Computed values

1. rock salt-type ZnO:Na,B (4.17% Na, 4.17% B, relative to all cations), fully relaxed, single Zn44Na2B2O48 SQS: r2SCAN+rVV10 CN_eff(Zn) 5.7, average bond length of Zn 2.115 Å, CN_eff(B) 3.0, average bond length of B 1.397 Å, CN_eff(Na) 6.0, average bond length of Na 2.257 Å
2. orthorhombic dinickel silicide (space group Pnma, no. 62), point defect Cl_i, HCl/H2 atmosphere at 1 bar per gas, in the absence of compound formation: r2SCAN+rVV10 on rescaled r2SCAN geometries (remark: not checked against measurements; the small cell strains the interstitial, raising its energy) log10 of the chlorine solubility (atoms per host atom) at 100 °C -98.8, log10 of the chlorine solubility (atoms per host atom) at 400 °C -57.3, log10 of the chlorine solubility (atoms per host atom) at 800 °C -37.9
3. clean (001)-oriented monoclinic HfO2 surface, C atom (bonded to 3 H and N; one of 8 alike) of intact adsorbed Hf(NMe2)4, surface concentration Γ = 0.95 nm⁻²: PBEsol ΔSCF on r2SCAN+rVV10 geometries (remark: its lab check passed, but had no case like this; the surface is metastable, as it has a lower form; partly dissociated, with a bond stretched by over 18%; includes a rearrangement of the slab) C 1s binding energy (referenced to the vacuum level of the adsorbate-free surface, calibrated to one measured line) 290.37 eV
4. β-Si3N4(0001) with 6.0 OH and 6.0 NH per nm², C atom (in C8H25N4Ti; bonded to 3 H and N; one of 8 alike) of reacted Ti(NMe2)4 (turned into C8H25N4Ti (with H from the slab, on O)), coverage 0.67 per nm²: r2SCAN+rVV10 (remark: the surface is metastable, as it has a lower form; other products may be lower) length of the shortest carbon–hydrogen bond 1.09 Å, length of the longest carbon–hydrogen bond 1.10 Å, C–N bond length 1.44 Å, Δz above the uppermost heavy atom of the adsorbate-free surface 2.7 Å
5. adsorbate-free TiN(100), reaction H2S → SH* + H* (dissociative adsorption), 1.16 nm² supercell: transition-state theory on rev-vdW-DF2//r2SCAN+rVV10 (remark: r2SCAN+rVV10 missed its lab check on barriers; its electronic state is in doubt) lg(k/s⁻¹), adsorbed state → TS, at 100 °C 10.2, lg(k/s⁻¹), adsorbed state → TS, at 200 °C 10.6, lg(k/s⁻¹), adsorbed state → TS, at 300 °C 10.8, lg(k/s⁻¹), adsorbed state → TS, at 400 °C 10.9
6. alpha-alumina (space group R-3c, no. 167), (F_O–C_O) defect complex, charge 0, spin 1/2, about C1 symmetry, nucleus: Al with 4 O at 1.79 to 1.98 Å and 1 C at 1.93 Å, 1.93 Å from the atom with the most spin: PBEsol on HSE06 geometries (remark: the isotropic part lacks core polarization) isotropic component of the aluminum-27 hyperfine interaction 33.5 MHz, ²⁷Al anisotropic hyperfine constant b (A∥ = a + 2b) 4.42 MHz
7. 4H-silicon carbide, (N_i–As_Si) defect complex, 4H polytype, charge 0, C1 symmetry, local vibrational mode: the 2nd highest of 2: HSE06 at r2SCAN's lattice (remark: may lie within the host's longitudinal optical band) vibrational frequency in the harmonic approximation 993 cm^-1
8. amorphous phase of In-Ga-Zn-O with 1:3:2 cation stoichiometry, O atom (bonded to 2 In, 1 Ga and 1 Zn; 3.69 Å from the defect) at an O vacancy (charge +2; the missing O was bonded to 1 In, 2 Ga and 1 Zn; nearest metals In at 2.1 Å, Zn at 2.3 Å, Ga at 2.4 Å, Ga at 2.4 Å and In at 2.8 Å): LAK on r2SCAN geometries (remark: such values missed their lab check; a learned potential made the glass) ¹⁷O quadrupole coupling C_Q (eQV_zz/h) 2.87 MHz
9. Ni(acac)2 adsorbed on Al/Ni-terminated NiAl(110) precovered with 1.8 CH3CH(CH2)CH3 per nm², 1.64 nm² cell, acac: acetylacetonate: rev-vdW-DF2 shortest adsorbate-surface Ni-Ni bond length 2.56 Å, d(Ni_ads–Al_surf), shortest 2.66 Å, d(O_ads–Al_surf), shortest 1.90 Å, longest carbon-carbon bond length in the adsorbate 1.51 Å, longest Ni-O bond length in the adsorbate 2.07 Å, longest C-O bond length in the adsorbate 1.32 Å
10. amorphous In-Ga-O with In:Ga = 1:5, Ga atom (bonded to 4 O; 3.69 Å from the defect) at an O vacancy with two H 3.9 and 4.1 Å away (charge 0; as two H on metals; the missing O was bonded to 3 Ga; the metals nearest to the vacant site are Ga at 2.1 Å, Ga at 2.1 Å, Ga at 2.8 Å, Ga at 2.9 Å and Ga at 2.9 Å): r2SCAN (remark: not checked against measurements; a learned potential made the glass; includes a lasting rearrangement of the glass; with the core hole its sign may differ) initial-state Ga 1s binding energy relative to the average for gallium in the defect-free film -0.11 eV, initial-state Ga 1s core-level binding energy shift relative to the same atom in the defect-free structure 0.30 eV
11. silicon, (Si_i–As_Si) defect complex, M_tot = 1 μ_B at q = 0, M_tot = 0 μ_B at q = -1: r2SCAN (remark: it has rearranged away from the named sites; this method missed its lab check) E(0/-1) - E_VBM 0.52 eV, E_CBM - E(0/-1) 0.25 eV
12. amorphous In-Ga-Zn oxide (In:Ga:Zn = 3:1:1), In atom (bonded to 4 O; to 5 O without the defect; 2.74 Å from the defect) at an O vacancy (charge +2; the missing O was bonded to 2 In, 1 Ga and 1 Zn; nearest metals Zn at 2.3 Å, In at 2.5 Å, In at 2.7 Å, Ga at 2.9 Å and In at 3.1 Å): LAK on r2SCAN geometries (remark: such values missed their lab check, which had only other elements; a learned potential made the glass) ¹¹⁵In NQCC (C_Q) -317 MHz
13. α-quartz SiO2 (space group P3221), S on O's site next to Sn on Si's site, charge -1, spin 1/2, about C1 symmetry, nucleus: S with 1 Si at 2.04 Å and 1 Sn at 2.49 Å, part of the defect, 2.49 Å from the atom with the most spin: DD-PBE0 on HSE06 geometries (remark: the isotropic part lacks core polarization) isotropic hyperfine parameter a for ³³S 44.9 MHz, anisotropic ³³S hyperfine parameter b (A∥ = a + 2b) 31.5 MHz
14. Br substituting for one Ti atom in the outermost layer of the Si/Ti-terminated C54-TiSi2(131) surface, Br relaxes to an off-site position, axes chosen so that a < b < c: r2SCAN+rVV10 on rescaled rev-vdW-DF2 geometries (remark: the same calculation in rev-vdW-DF2 missed its lab check on pure metals; metastable, as the impurity lies lower away from the site; reference state: a host atom moved far off its site; reference state: metastable, as a structure with a displaced host atom lies lower) solute segregation energy (zero at the corresponding site 4.6 Å deep, negative where this site is more stable) -5.35 eV
15. uncovered (111) face of iridium, band of the Mo-O stretch of O bonded to Mo (one mode per cell) at the reacting site after the step MoO2Cl* → MoO2* + Cl* (earlier: MoO2Cl2 dissociates at its bond to Cl), 1.0 nm² surface cell: r2SCAN+rVV10 (remark: the product may have lower forms) bond length averaged over the stretching bonds 1.695 Å, axial component of the bond's Cartesian interatomic force constant 45.5 eV/Å²
16. gaseous Nb(SiMe3)Cl4, name: tetrachloro(trimethylsilyl)niobium: binary-encounter-Bethe (BEB) theory on Hartree-Fock orbitals with an ωB97M-V threshold (remark: not checked against measurements) peak total electron-impact ionisation cross-section 27.4 Å², peak position of the electron-impact ionization cross section 72 eV
17. Ta3N5 (space group Cmcm), Pt on Ta's site, on the 8f site with 6 N neighbours at a mean 2.09 Å: DD-RSH-CAM (remark: spin-orbit coupling matters here, and is left out; less sure for a partly filled d or f shell; a charge may not be stable) E(-1/-3) - E_VBM 2.09 eV, E_CBM - E(-1/-3) 0.22 eV
18. SiO2 on polar GaN surfaces, O vacancy (charge +2; 2.7 Å into the amorphous SiO2 from the interface at the N face (000-1) of GaN; nearest its centre are O at 1.7 Å, Si at 1.9 Å and O at 2.4 Å) in a stack: PBEsol on HSE06 geometries (remark: atoms' shifts narrowly missed their lab check; one small model of the interface) defect-induced O 1s core-level binding-energy shift without final-state effects, for an individual atom 1.7 Å from the defect centre 1.92 eV, defect-induced Si 2p core-level binding-energy shift without final-state effects, for an individual atom 1.9 Å from the defect centre 1.62 eV, initial-state O 1s core-level shift (CLS) in binding energy due to the defect for a single atom at 2.4 Å from its centre (lower in value of 2 inequivalent sites there) 1.44 eV, defect-induced O 1s XPS binding energy shift in the initial-state approximation for the one atom of the higher-valued of 2 types located 2.4 Å from the center of the defect 2.92 eV, initial-state O 1s core-level shift (CLS) in binding energy due to the defect for a single atom at 2.5 Å from its centre (lower in value of 2 inequivalent sites there) 1.21 eV, defect-induced O 1s XPS binding energy shift in the initial-state approximation for the one atom of the higher-valued of 2 types located 2.5 Å from the center of the defect 1.42 eV
19. amorphous phase of In-Ga-Zn-O with 2:1:3 cation stoichiometry, O atom (bonded to 1 In, 1 Ga and 1 Zn; 3.99 Å from the defect) at two interstitial H from a split H2 (charge 0; as one H on metal and a hydroxyl; the metals nearest to either H are Zn at 1.7 Å, Zn at 1.8 Å, Zn at 2.2 Å, In at 2.6 Å and In at 2.8 Å): r2SCAN (remark: not checked against measurements; a learned potential made the glass; with the core hole its sign may differ) initial-state O 1s binding energy relative to the average for oxygen in the defect-free film -0.23 eV, initial-state O 1s core-level binding energy shift relative to the same atom in the defect-free structure 0.00 eV
20. arsenic dangling bond with two Ga and one In back-bond neighbors near the interface between Al2O3 and In0.5Ga0.5As(110), 1.0 Å into the In0.5Ga0.5As from interface 1, the upper (110) face of In0.5Ga0.5As against Al2O3, total charge 0, reaction: among the atoms of As• + HF, a step that breaks As-H and forms As-H: HSE06 (remark: one path at one site in one model; a more direct path may be much lower; not checked against measurements) activation energy of the reverse reaction 2.23 eV
21. perovskite (SrTiO3)_8 containing 1 substitutional Pb at Sr positions, stress-free, space group R3: DD-PBE0 on r2SCAN+rVV10 geometries (remark: not checked against measurements) theoretical band gap 3.50 eV
22. tetragonal copper dialuminide (space group I4/mcm, no. 140), W_Al-O_i pair, θ phase, 96-atom host supercell: PBEsol on rescaled r2SCAN geometries (remark: not checked against measurements; the interaction reaches far, so further shells and periodic images may matter; only an order of magnitude, with no vibrational entropy) equilibrium log₁₀[c_pair/(c1 c2)] in dilute solution at 100 °C (c1 and c2 for unpaired atoms, all concentrations per host atom) 3.0, equilibrium log₁₀[c_pair/(c1 c2)] in dilute solution at 400 °C (c1 and c2 for unpaired atoms, all concentrations per host atom) 2.0
23. InP (space group F-43m), Ge on In's site at the P core of the Lomer edge dislocation, Burgers vector 1/2⟨110⟩, line along ⟨110⟩, glide plane (001), core structure: 5/7 ring, one defect per 16.7 Å of line: r2SCAN (remark: this method missed its lab check in Si; includes the potential of a charged line, which depends on the cell; the crystal between the cell's cores is strongly sheared) defect–dislocation interaction energy at defect charge q = +1, with attraction counted as positive 0.60 eV
24. cubic boron nitride (space group F-43m, no. 216), (Be_B–Be_B) defect complex, charge -1, spin 1/2, about C2v symmetry, nucleus: B with 4 N at 1.49 to 1.58 Å, 1.49 Å from the atom with the most spin, mean of 2 alike: DD-PBE0 on HSE06 geometries isotropic component of the boron-11 hyperfine interaction -15.7 MHz, axial part b of the boron-11 hyperfine tensor (where A∥ = a + 2b) 1.69 MHz, ¹¹B quadrupolar coupling constant CQ -0.58 MHz, Voronoi spin population of the atom -0.007 electrons
25. Ta5N6 (space group P63/mcm), Bi on N's site: r2SCAN (remark: not checked against measurements; the ideal crystal is unstable in this method) defect formation energy of dissolved Bi, chemical potentials set by bulk Bi and N2 8.60 eV
26. bare Si0.5Ge0.5(100), with buckled dimers (p(2×2)), C atom (in C2H6Ga; bonded to 3 H and Ga; one of 2 alike) of reacted GaMe3 (split into C2H6Ga (on Ge) and CH3 (on Si)), coverage 0.82 per nm²: r2SCAN ΔSCF on r2SCAN+rVV10 geometries (remark: not checked against measurements; one random arrangement of the alloy; other products may be lower) C 1s core-level shift relative to C bonded to 3 H and Ga in gas-phase GaMe3 -0.80 eV, initial-state contribution to the C 1s core-level shift relative to C bonded to 3 H and Ga in gaseous GaMe3 0.97 eV, screening (final-state) component of the C 1s XPS shift relative to C bonded to 3 H and Ga in free Ga(CH3)3 molecules -1.77 eV
27. hexagonal germanium dioxide, (Y_Ge–Si_Ge) defect complex, charge -1, C1 symmetry, local vibrational mode: the 2nd highest of 7, in a phonon gap: RPBE at r2SCAN's lattice (remark: its lab check passed, but had no case like this; the structure may be metastable in r2SCAN) vibrational frequency in the harmonic approximation 661 cm^-1
28. reaction Pt(Cp)* → Pt(cyclo[CCHCHCHCH])* + H* on Pt(111): RPBE//rev-vdW-DF2 (remark: this method puts whole depositions too far uphill; an adsorbate's ring lies on the surface, and has nearly left its metal) ΔE_rxn (species adsorbed separately) 1.04 eV
29. ruthenium interstitial in amorphous WO3, mean of per-cell minimum-energy sites: r2SCAN+rVV10 on r2SCAN geometries (remark: not checked against measurements; a learned potential made the glass) E(+4/+3) - E_VBM 1.33 eV, E(+3/+2) - E_VBM 1.94 eV
30. amorphous phase of In-Ga-Zn-O with 10:1:1 cation stoichiometry, O atom (bonded to 4 In; 2.63 Å from the defect) at two interstitial H from a split H2 (charge 0; as one H on metal and a hydroxyl; the metals nearest to either H are In at 1.9 Å, In at 2.0 Å, In at 2.5 Å, In at 2.6 Å and In at 2.7 Å): r2SCAN (remark: not checked against measurements; a learned potential made the glass; with the core hole its sign may differ) initial-state O 1s binding energy relative to the average for oxygen in the defect-free film 0.13 eV, initial-state O 1s core-level binding energy shift relative to the same atom in the defect-free structure -0.17 eV
31. gallium nitride, (Sc_Ga–Ca_Ga) defect complex, charge 0, spin 1/2, about C1 symmetry, nucleus: Ga with 4 N at 1.92 to 1.99 Å, 1.99 Å from the atom with the most spin: r2SCAN on HSE06 geometries e²qQ/h for ⁶⁹Ga 22.7 MHz, Voronoi spin population of the atom -0.006 electrons
32. amorphous In-Ga-Zn oxide (In:Ga:Zn = 2:3:1), O atom (bonded to 1 In and 2 Ga; 2.60 Å from the defect) at interstitial H (charge -1; as a hydroxyl; nearest metals Ga at 2.1 Å, Ga at 2.3 Å, In at 2.4 Å, Zn at 2.7 Å and Zn at 3.2 Å): r2SCAN (remark: not checked against measurements; a learned potential made the glass; the structure isn't a minimum in HSE06; metals trap two of the electrons, and in HSE06 such forms are almost never as stable as charge +1; without the cell's charged background, about 0.2 eV higher per unit of positive charge; with the core hole its sign may differ) initial-state O 1s binding energy relative to the average for oxygen in the defect-free film 0.00 eV, initial-state O 1s core-level binding energy shift relative to the same atom in the defect-free structure 0.14 eV